Computed values

Calculations on Mg3Rh2Ag [P4/mmm] with r2SCAN meta-GGA yield a states at the Fermi level per eV per atom of its element (Rh 4d) of 0.36 and a states at the Fermi level per eV per atom of its element (Ag 4d) of 0.021.